First-principles data

r2SCAN run on ordered MgSe0.2S0.8 (R3m, No. 160) finished: magnetization M = 0.00 μB/atom
r²SCAN+rVV10 run on lanthanum aluminum nitride La4AlN5 (Cmc2_1, No. 36) finished: magnetization M = 0.00 μB/atom
r²SCAN+D4 run on LaBr2 (P-3m1) finished: magnetization M = 0.00 μB/atom
r2SCAN run on cesium vanadium carbide CsV4C4 (Cmmm, No. 65) (remark: the magnetic order is undecided) finished: magnetization M = 0.14 μB/atom